formula & space group & system & method & remark & result \\
\hline
B3 aluminum phosphide & - & -1.6% uniaxial strain along [110] & PET-OMAD-S (machine-learned potential) & - & total energy per atom referenced to zero strain 2.025 meV/atom; uniaxial tensile stress (negative in compression) -1.932 GPa \\
BaSrTi2O6 (BST50) & Pmm2 & +2.25% uniaxial strain along [100], other dimensions held & CHGNet 0.3.0 (machine-learned potential) & - & total energy per atom referenced to zero strain 4.864 meV/atom; uniaxial tensile stress (negative in compression) 5.166 GPa \\
Cd2HgTe3 & C222 & +1% biaxial strain in the (001) plane & Stillinger-Weber (force field) & - & total energy per atom referenced to zero strain 1.202 meV/atom; avg. in-plane stress (+ = tension) 0.564 GPa \\
2H-tungsten diselenide & - & +3% biaxial strain in the (0001) plane & MACE-MPA-0+D3(BJ) (machine-learned potential) & - & total energy per atom referenced to zero strain 23.52 meV/atom; avg. in-plane stress (+ = tension) 5.854 GPa \\
La2SSe2 & P-6m2 & -1.2% biaxial strain in the (10-10) plane & DFT-r2SCAN & - & total energy per atom referenced to zero strain 2.187 meV/atom; avg. in-plane stress (+ = tension) -0.854 GPa \\
In2Ga3Al3N8 & Pm & -1.5% biaxial strain in the (001) plane, other dimensions held & DFT-PBEsol & - & total energy per atom referenced to zero strain 7.505 meV/atom; avg. in-plane stress (+ = tension) -6.681 GPa \\
In2GaAlAs4 & Pmm2 & +3.6% shear strain between [100] and [001] & DFT-PBE & - & total energy per atom referenced to zero strain 4.238 meV/atom; shear stress τ 1.430 GPa \\
PtNiSi2 & Pmc21 & -3% uniaxial strain along [001] & PET-OMAD-S (machine-learned potential) & - & total energy per atom referenced to zero strain 7.084 meV/atom; uniaxial tensile stress (negative in compression) -5.918 GPa \\
Zn2SeTe & R3m & +2% uniaxial strain along [0001] & DFT-r2SCAN & - & total energy per atom referenced to zero strain 2.610 meV/atom; uniaxial tensile stress (negative in compression) 1.848 GPa \\
InGaAl2N4 & Cm & +1.2% uniaxial strain along [010] & DFT-PBEsol & - & total energy per atom referenced to zero strain 1.287 meV/atom; uniaxial tensile stress (negative in compression) 2.980 GPa \\
Sn2SSe & Pmn21 & +2% biaxial strain in the (010) plane, other dimensions held & DFT (LDA) & - & total energy per atom referenced to zero strain 6.072 meV/atom; avg. in-plane stress (+ = tension) 1.870 GPa \\
C3Si & P3m1 & +3.6% shear strain between [0001] and [1-100] & DFT-PBEsol & - & total energy per atom referenced to zero strain 6.601 meV/atom; shear stress τ 7.296 GPa \\
Au2PdIn & P4/mmm & -1% biaxial strain in the (001) plane & DFT-PBEsol & doubtful & total energy per atom referenced to zero strain 1.224 meV/atom \\
HfS2 (hafnium disulfide) & - & 2D slab, +2% uniaxial strain along a shortest lattice vector & PET-MAD-S 1.6 (machine-learned potential) & - & total energy per atom referenced to zero strain 3.332 meV/atom; uniaxial stress (tension positive) 1.383 N/m \\
Al4PSb3 & Pmm2 & +2% biaxial strain in the (001) plane & PBE+D3 & - & total energy per atom referenced to zero strain 5.910 meV/atom; avg. in-plane stress (+ = tension) 1.705 GPa \\
Cu2NF & P-4m2 & -1.6% biaxial strain in the (001) plane & PET-MAD-S 1.6 (machine-learned potential) & - & total energy per atom referenced to zero strain 2.627 meV/atom; avg. in-plane stress (+ = tension) -2.339 GPa \\
Sb2SSeI2 & P21/m & -2.4% uniaxial strain along [001], other dimensions held & PET-MAD-S 1.6+D3(BJ) (machine-learned potential) & - & total energy per atom referenced to zero strain 1.654 meV/atom; uniaxial tensile stress (negative in compression) -0.745 GPa \\
Sc2AlN3 & P-3m1 & +1% uniaxial strain along [11-20] & PET-MAD-S 1.6 (machine-learned potential) & - & total energy per atom referenced to zero strain 1.228 meV/atom; uniaxial tensile stress (negative in compression) 3.797 GPa \\
Ge3Si & R3m & +2.4% biaxial strain in the (11-20) plane, other dimensions held & DFT-PBE & - & total energy per atom referenced to zero strain 13.17 meV/atom; avg. in-plane stress (+ = tension) 3.605 GPa \\
TlSe-type indium monotelluride & - & +2.25% shear strain between [001] and [100] & DFT-PBEsol & - & total energy per atom referenced to zero strain 0.898 meV/atom; shear stress τ 0.418 GPa \\
GeSiO4 & Cmmm & -1.5% uniaxial strain along [100] & DFT-PBEsol & - & total energy per atom referenced to zero strain 3.305 meV/atom; uniaxial tensile stress (negative in compression) -7.816 GPa \\
orthorhombic tridymite (silica) & C2221 & +1.5% uniaxial strain along [010] & SevenNet-0+D3(BJ) (machine-learned potential) & - & total energy per atom referenced to zero strain 0.759 meV/atom; uniaxial tensile stress (negative in compression) 1.129 GPa \\
MgNb2O6 (magnesium niobate) & P-421m & +2.25% uniaxial strain along [110], other dimensions held & MACE-MPA-0 (machine-learned potential) & - & total energy per atom referenced to zero strain 5.922 meV/atom; uniaxial tensile stress (negative in compression) 6.788 GPa \\
GeSi2N4 & Imma & +2.4% uniaxial strain along [100] & GFN1-xTB (tight binding) & - & total energy per atom referenced to zero strain 6.171 meV/atom; uniaxial tensile stress (negative in compression) 8.581 GPa \\
In2AsP & P3m1 & +2% biaxial strain in the (0001) plane & DFT-r2SCAN & - & total energy per atom referenced to zero strain 8.733 meV/atom; avg. in-plane stress (+ = tension) 2.530 GPa \\
HfZrSi3 & Cc & -2.4% biaxial strain in the (001) plane & PET-OMat-S (machine-learned potential) & - & total energy per atom referenced to zero strain 10.16 meV/atom; avg. in-plane stress (+ = tension) -4.050 GPa \\
SiGe & Pmma & -2% biaxial strain in the (100) plane & GFN1-xTB (tight binding) & - & total energy per atom referenced to zero strain 8.604 meV/atom; avg. in-plane stress (+ = tension) -2.952 GPa \\
In2Ga2AlP5 & Cm & -1% biaxial strain in the (010) plane & GFN1-xTB (tight binding) & - & total energy per atom referenced to zero strain 1.998 meV/atom; avg. in-plane stress (+ = tension) -1.377 GPa \\
delta′-dititanium nitride & - & -2% biaxial strain in the (100) plane & PET-MAD-S 1.6 (machine-learned potential) & - & total energy per atom referenced to zero strain 12.68 meV/atom; avg. in-plane stress (+ = tension) -8.144 GPa \\
GaSe (gallium selenide) & - & 2D slab, +1% uniaxial strain along a shortest lattice vector & PBE+D3 & - & total energy per atom referenced to zero strain 0.547 meV/atom; uniaxial stress (tension positive) 0.559 N/m \\
Ga4SeS3 & P3m1 & -0.8% biaxial strain in the (0001) plane & PET-MAD-S 1.6+D3(BJ) (machine-learned potential) & - & total energy per atom referenced to zero strain 1.080 meV/atom; avg. in-plane stress (+ = tension) -1.172 GPa \\
Ba2SrTi3O9 & Pmm2 & -1% uniaxial strain along [010] & MACE-MPA-0 (machine-learned potential) & - & total energy per atom referenced to zero strain 0.796 meV/atom; uniaxial tensile stress (negative in compression) -1.952 GPa \\